optB88-vdW on rev-vdW-DF2 geometries gives an ordered monolayer of the phosphonic acid C6H7O3P (R-PO(OH)2 → RPO3H* + H*, R = phenyl, H* on a surface anion) on clean AlN(10-10) (remark: not checked against measurements; a small difference, which magnifies errors; at one density or more, protons moved, so the layer isn't quite the equation's product) a reaction energy per additional molecule as coverage goes from 2.59 to 3.24 nm⁻² (negative if favourable) of -7.8 eV.
BEEF-vdW on rev-vdW-DF2 geometries predicts that an ordered monolayer of the sulfonic acid C6H6O3S (R-SO3H → RSO3* + H*, R = phenyl, H* on a surface anion) on bare rutile GeO2(110) (remark: not checked against measurements; sensitive to the slab's thickness; a small difference, which magnifies errors) has a reaction energy per additional molecule as coverage goes from 2.80 to 3.74 nm⁻² (negative if favourable) of -0.6 eV.
r2SCAN+rVV10 on rev-vdW-DF2 geometries gives an ordered monolayer of the aminosilane C10H12F5NSi (O-H* + R-SiMe2(NMe2) → O-SiMe2R* + HNMe2, R = pentafluorophenyl) on hydroxylated α-Al2O3(0001), with 15.3 bridging OH per nm² (remark: not checked against measurements; a small difference, which magnifies errors; at one density or more, includes a rearrangement of the surface) a reaction energy per additional molecule as coverage goes from 2.56 to 3.41 nm⁻² (negative if favourable) of 5.2 eV.
rev-vdW-DF2 predicts that an ordered monolayer of the carboxylic acid C13H10O2 (R-COOH → RCOO* + H*, R = biphenyl-4-yl, H* on a surface anion) on rutile TiO2, clean (110) surface (remark: not checked against measurements; sensitive to the slab's thickness; a small difference, which magnifies errors) has a reaction energy per additional molecule as coverage goes from 2.61 to 3.49 nm⁻² (negative if favourable) of -2.0 eV.
rev-vdW-DF2 predicts that an ordered monolayer of the phosphonic acid C2H7O3P (R-PO(OH)2 → RPO3H* + ½ H2, R = ethyl) on Au(111) (clean surface) (remark: not checked against measurements; without the herringbone reconstruction; a small difference, which magnifies errors) has a reaction energy per additional molecule as coverage goes from 3.43 to 3.92 nm⁻² (negative if favourable) of -0.6 eV and a reaction energy per additional molecule as coverage goes from 3.92 to 4.58 nm⁻² (negative if favourable) of -0.6 eV.
r2SCAN+rVV10 on rev-vdW-DF2 geometries predicts that an ordered monolayer of the thiol C12H10S (R-SH → RS* + ½ H2, R = biphenyl-4-yl) on Ta(110) (clean surface) (remark: not checked against measurements; a small difference, which magnifies errors; at one density or more, a packing with broken molecules is lower, so the layer may not last) has a reaction energy per additional molecule as coverage goes from 3.72 to 4.35 nm⁻² (negative if favourable) of -3.6 eV.
rev-vdW-DF2 gives an ordered monolayer of the sulfonic acid C6H6O3S (R-SO3H → RSO3* + ½ H2, R = phenyl) on clean TiN(100) (remark: not checked against measurements; a small difference, which magnifies errors) a reaction energy per additional molecule as coverage goes from 3.20 to 3.74 nm⁻² (negative if favourable) of -1.8 eV and a reaction energy per additional molecule as coverage goes from 3.74 to 4.48 nm⁻² (negative if favourable) of -2.0 eV.
optB88-vdW on rev-vdW-DF2 geometries gives an ordered monolayer of the sulfonic acid C10H5F17O3S (R-SO3H → RSO3* + ½ H2, R = 1H,1H,2H,2H-perfluorodecyl) on Co(0001) (clean surface) (remark: not checked against measurements; a small difference, which magnifies errors) a reaction energy per additional molecule as coverage goes from 2.72 to 3.17 nm⁻² (negative if favourable) of -2.6 eV and a reaction energy per additional molecule as coverage goes from 3.17 to 3.81 nm⁻² (negative if favourable) of -3.1 eV.